DFT (r2SCAN) predicts that the calcium lutetium hafnium nitride CaLuHf₂N₄ in #166 (wavelength: 1240, thickness: 10) has a ΔR between polarizations at 1240 nm of 6 points, a mean absorption cross section per unit volume of a small sphere in water at wavelengths from 400 to 700 nm of 4.9 μm² per μm³, a mean absorption cross section per unit volume of a small sphere in water at wavelengths from 700 to 1350 nm of 33.9 μm² per μm³ and a mean imaginary relative permittivity ε″ due to interband transitions in the 800–2500 nm range of 6.7.